First-principles data

Q: What does DFT (PBEsol) give for Mn2FeAl3 (P4/mmm, No. 123) ((001) plane strained biaxially by +2%) (remark: doubtful)?
A: The energy relative to the unstrained cell is 6.421 meV/atom.

Task: estimate the PET-OMat-S (machine-learned potential) result for Pb4SnSe2Te3 (Imm2, No. 44) ((010) plane strained biaxially by +4.5%).
Answer: energy relative to the unstrained cell 23.98 meV/atom and mean in-plane stress, positive in tension 2.157 GPa